Simulation summary

compound	system	method	remark	C_Q (e²qQ/h) of ⁷¹Ga [MHz]	EFG tensor asymmetry
low-density a-InGaZnO4 model with ρ = 5.24 g·cm⁻³	Ga atom (bonded to 4 O; 3.67 Å from the defect) at interstitial H (charge +1; as a hydroxyl; nearest metals Ga at 2.4 Å, Zn at 2.4 Å, In at 3.1 Å, Ga at 3.3 Å and Ga at 3.3 Å)	DFT-r2SCAN	such values missed their lab check; a learned potential made the glass; the sign means little, as η is near 1	-12.2	0.91